DFT results

compound; case; functional; remark; result
subsurface O interstitial in Ti5Si3(0001) (Si/Ti termination); 2.1 O atoms/nm², lowest-energy site within 2.15 Å below the surface; RPBE on rescaled rev-vdW-DF2 geometries; the same calculation in rev-vdW-DF2 missed its lab check on pure metals; "absorption energy (O referenced to gas-phase H2O − H2, negative = exothermic) -2.64 eV; energy relative to the O adatom 0.05 eV"
subsurface interstitial H under the Al-terminated NiAl(100) surface; 1.5 H atoms/nm², most stable site 2.15 to 4.3 Å deep; rev-vdW-DF2; "this method missed its lab check on pure metals; the clean slab may be magnetic"; incorporation energy of H with μ_H = ½ E(H2) (gas-phase molecule, negative if exothermic) 0.76 eV
subsurface S_i in NbSi2(10-12) (Si termination); 1.0 S atoms/nm², lowest-energy site within 2.15 Å below the surface; BEEF-vdW on rescaled rev-vdW-DF2 geometries; "the same calculation in rev-vdW-DF2 missed its lab check on pure metals; a host atom moved far off its site; metastable, as a structure with a displaced host atom lies over 1 eV lower"; "absorption energy (S referenced to gas-phase H2S − H2, negative = exothermic) 3.21 eV; energy relative to the S adatom 5.23 eV"
interstitial silicon just below the rhodium (110) surface; 1.6 Si/nm², most stable site at a depth of 2.15–4.3 Å; BEEF-vdW on rescaled rev-vdW-DF2 geometries; "the same calculation in rev-vdW-DF2 missed its lab check on pure metals; metastable, as a structure with a displaced host atom lies over 1 eV lower"; "absorption energy (Si taken from solid Si, negative if exothermic) 1.43 eV; energy relative to the Si adatom 3.18 eV"
interstitial nitrogen just below the titanium (0001) surface; 1.9 N/nm², most stable site at a depth of 2.15–4.3 Å; BEEF-vdW on rescaled rev-vdW-DF2 geometries; "the same calculation in rev-vdW-DF2 missed its lab check on pure metals; magnetic, but relaxed without spin"; "energy of absorption per N atom from NH3 gas with release of 3/2 H2 gas (negative if exothermic) -2.90 eV; energy relative to the N adatom -0.93 eV"
subsurface S interstitial in TiSi(210) (Si/Ti termination); axes b < c < a, 1.0 S atoms/nm², most stable site up to 2.15 Å deep; rev-vdW-DF2; "this method missed its lab check on pure metals; metastable, as a structure with a displaced host atom lies over 1 eV lower"; "absorption energy (S referenced to gas-phase H2S − H2, negative = exothermic) 1.52 eV; energy relative to the S adatom 3.58 eV"
interstitial phosphorus just below the platinum (111) surface; 2.1 P/nm², most stable site at a depth of 2.15–4.3 Å; BEEF-vdW on rescaled rev-vdW-DF2 geometries; "the same calculation in rev-vdW-DF2 missed its lab check on pure metals; a whole plane shifted sideways, so it may depend on the slab's size"; "energy of absorption per P atom from PH3 gas with release of 3/2 H2 gas (negative if exothermic) -0.08 eV; energy relative to the P adatom 2.13 eV"
subsurface interstitial N under the Al/Rh-terminated RhAl(110) surface; 1.3 N atoms/nm², most stable site 2.15 to 4.3 Å deep; rev-vdW-DF2; this method missed its lab check on pure metals; "energy of absorption per N atom from NH3 gas with release of 3/2 H2 gas (negative if exothermic) 3.36 eV; energy relative to the N adatom 2.29 eV"
subsurface interstitial H under the stepped Mo(321) surface; 1.8 H atoms/nm², most stable site 2.15 to 4.3 Å deep; RPBE on rescaled rev-vdW-DF2 geometries; -; incorporation energy of H with μ_H = ½ E(H2) (gas-phase molecule, negative if exothermic) 0.66 eV
interstitial boron just below the ruthenium (10-11) surface; 1.5 B atoms/nm², lowest-energy site within 2.15 Å below the surface; RPBE on rescaled rev-vdW-DF2 geometries; "the same calculation in rev-vdW-DF2 missed its lab check on pure metals; a host atom moved far off its site"; "energy of absorption per B atom from BH3 gas with release of 3/2 H2 gas (negative if exothermic) -0.63 eV; energy relative to the B adatom 1.34 eV"
subsurface interstitial H under the ferromagnetic Ni(100) surface; 1.8 H atoms/nm², most stable site 2.15 to 4.3 Å deep; RPBE on rescaled rev-vdW-DF2 geometries; -; incorporation energy of H with μ_H = ½ E(H2) (gas-phase molecule, negative if exothermic) 0.21 eV